DFT results

formula; space group; method; result
monoclinic Cr1 Cu3 O16 P4; Pm, No. 6; r²SCAN; "∂Eg/∂p 61.1 meV/GPa; calculated bandgap volume deformation potential αV -2.38 eV; calculated rate of change of the minimum vertical gap with the natural logarithm of volume 1.24 eV; normalized volume derivative of the magnetic moment, (V/M)(dM/dV) 0.15; bulk modulus B 39.0 GPa"
Ag2HgSiTeSe3; Cm; r2SCAN+rVV10; "∂Eg/∂p 81.8 meV/GPa; calculated bandgap volume deformation potential αV -3.04 eV; calculated rate of change of the minimum vertical gap with the natural logarithm of volume -2.24 eV; bulk modulus B 37.1 GPa"
YNiSb; F-43m; r²SCAN; "∂Eg/∂p 5.4 meV/GPa; calculated bandgap volume deformation potential αV -0.53 eV; calculated rate of change of the minimum vertical gap with the natural logarithm of volume -1.87 eV; bulk modulus B 97.9 GPa"
CoVO3; P-1; r2SCAN+U; "∂Eg/∂p -10.0 meV/GPa; calculated bandgap volume deformation potential αV 1.82 eV; calculated rate of change of the minimum vertical gap with the natural logarithm of volume 2.04 eV; normalized volume derivative of the magnetic moment, (V/M)(dM/dV) 0.20; bulk modulus B 183 GPa"
cubic SrCa₃F₈ (strontium calcium fluoride); Pm3̄m, No. 221; r²SCAN; "∂Eg/∂p 63.7 meV/GPa; calculated bandgap volume deformation potential αV -5.42 eV; calculated rate of change of the minimum vertical gap with the natural logarithm of volume -5.42 eV; bulk modulus B 85.1 GPa"
monoclinic Cu₂C₂N₃H₂Br₂; C2/c, No. 15; r²SCAN; "∂Eg/∂p -20.3 meV/GPa; calculated bandgap volume deformation potential αV 0.53 eV; calculated rate of change of the minimum vertical gap with the natural logarithm of volume 0.43 eV; normalized volume derivative of the magnetic moment, (V/M)(dM/dV) 0.09; bulk modulus B 26.3 GPa"
EuHfSi2O7; C2; r²SCAN; "∂Eg/∂p 1.9 meV/GPa; calculated bandgap volume deformation potential αV -0.27 eV; calculated rate of change of the minimum vertical gap with the natural logarithm of volume 0.03 eV; normalized volume derivative of the magnetic moment, (V/M)(dM/dV) 0.01; bulk modulus B 139 GPa"
tetragonal Ba1 N1 O2 Ta1; P4/mmm, No. 123; r²SCAN; "∂Eg/∂p -7.7 meV/GPa; calculated bandgap volume deformation potential αV 1.57 eV; calculated rate of change of the minimum vertical gap with the natural logarithm of volume 1.57 eV; bulk modulus B 204 GPa"
orthorhombic Bi₂Ga₂Cr₂O₉ (bismuth gallium chromium oxide); Pbam, No. 55; r2SCAN+U; "∂Eg/∂p -35.5 meV/GPa; calculated bandgap volume deformation potential αV 3.72 eV; calculated rate of change of the minimum vertical gap with the natural logarithm of volume 3.37 eV; normalized volume derivative of the magnetic moment, (V/M)(dM/dV) 0.11; bulk modulus B 105 GPa"
LiOsO3; R-3c; r²SCAN; "∂Eg/∂p -5.1 meV/GPa; calculated bandgap volume deformation potential αV 0.96 eV; calculated rate of change of the minimum vertical gap with the natural logarithm of volume 0.49 eV; normalized volume derivative of the magnetic moment, (V/M)(dM/dV) 0.60; bulk modulus B 187 GPa"
ferroelectric colemanite (CaB₃O₄(OH)₃·H₂O); -; r²SCAN; "∂Eg/∂p 101 meV/GPa; calculated bandgap volume deformation potential αV -7.07 eV; calculated rate of change of the minimum vertical gap with the natural logarithm of volume -7.00 eV; bulk modulus B 70.4 GPa"
BiCrSe3; P21/m; r2SCAN+rVV10; "∂Eg/∂p -56.6 meV/GPa; calculated bandgap volume deformation potential αV 1.81 eV; calculated rate of change of the minimum vertical gap with the natural logarithm of volume 2.06 eV; normalized volume derivative of the magnetic moment, (V/M)(dM/dV) 0.25; bulk modulus B 32.1 GPa"
MgNiSiO4; Pnma; r2SCAN+U; "∂Eg/∂p 10.1 meV/GPa; calculated bandgap volume deformation potential αV -1.43 eV; calculated rate of change of the minimum vertical gap with the natural logarithm of volume -1.43 eV; normalized volume derivative of the magnetic moment, (V/M)(dM/dV) 0.00; bulk modulus B 141 GPa"
La3AsS6; Cmc21; r2SCAN+rVV10; "∂Eg/∂p -58.7 meV/GPa; calculated bandgap volume deformation potential αV 2.70 eV; bulk modulus B 46.1 GPa"
monoclinic As2 O8 Zn3; P2₁/c, No. 14; r²SCAN; "∂Eg/∂p 24.3 meV/GPa; calculated bandgap volume deformation potential αV -2.46 eV; calculated rate of change of the minimum vertical gap with the natural logarithm of volume -2.89 eV; bulk modulus B 101 GPa"
monoclinic C₁₁H₁₃NO; P2₁, No. 4; r2SCAN+rVV10; "∂Eg/∂p -80.3 meV/GPa; calculated bandgap volume deformation potential αV 0.94 eV; calculated rate of change of the minimum vertical gap with the natural logarithm of volume 0.90 eV; bulk modulus B 11.7 GPa"